YZr2Co2 [#139] | r2SCAN meta-GGA | wavelength (dip in reflectance) 650 nm | reflectance (dip in reflectance) 51 %
TiCoNi2 [P4/mmm] | r2SCAN meta-GGA | wavelength (dip in reflectance) 480 nm | reflectance (dip in reflectance) 63 %